MACE-MPA-0 (machine-learned potential) gives cubic perovskite strontium manganite (remark: not the ground state) an energy relative to the C2221 structure of 40.87 meV/atom.
r2SCAN predicts that Zr₃HfO₈ (space group Amm2) (-3% biaxial strain in the (001) plane, other dimensions held) has a computed band gap of 4.81 eV.
r2SCAN predicts that CuAu-ordered AlGaN2 (space group P-4m2) has a hole mass (harmonic mean over directions) of 0.547 m_e.
PBEsol gives Mo₃NbTa₄C₄ (space group Pm) a volume of 13.1 Å³/atom.
PBE+D3(BJ) gives Au2Ga2SSe3 (space group P3m1) an energy of formation of -0.12 eV/atom.
r2SCAN gives GeHfO₃ (space group Amm2) a hole mass (harmonic mean over directions) of 0.831 m_e.
PBEsol predicts that Mo₅W₃N₈ (space group C2/m) (remark: without LO-TO splitting) has a top optical phonon of 636 cm-1.
PBEsol predicts that zirconium dialuminide (space group Fd3̄m) (remark: doubtful: differences from other cells or methods may come from unequal k-meshes, smearings or other settings) has a bulk modulus of 120 GPa.
rVV10 gives Pb2SSe (space group P4/nmm) (at 1.5 GPa) a volume of 28.2 Å³/atom.
PBE gives CrTa₃Hf₂C₆ (space group Cm) a volume of 11.3 Å³/atom.
r2SCAN gives beta-Si3N4 (space group P63/m) (+2.4% uniaxial strain along [1-100]) (remark: doubtful) a mean electron mass of 0.47 m_e. In the lab, Si3N4 (amorphous) shows an electron mass of 0.5 m_e (film, approximate value).
PBE gives Ag11CuSn4 (space group Pmm2) (+2.4% biaxial strain in the (001) plane, other dimensions held) (remark: doubtful) an energy relative to the unstrained cell of 10.84 meV/atom.